We ran r²SCAN on Mn2Ca3P4 (space group C2/m) and found that its shear modulus G is 40 GPa and its Young's modulus E is 99 GPa.

When Tm2Te3 (space group Fddd) is calculated with r2SCAN+rVV10, the shear modulus G is 26 GPa and the Young's modulus E is 64 GPa.

We ran r2SCAN+U on MoAg4O5 (space group I-4) and found that its shear modulus G is 7 GPa and its Young's modulus E is 19 GPa.

When NiRuAl2 (space group Fm-3m) is calculated with r²SCAN, the shear modulus G is 101 GPa and the Young's modulus E is 259 GPa.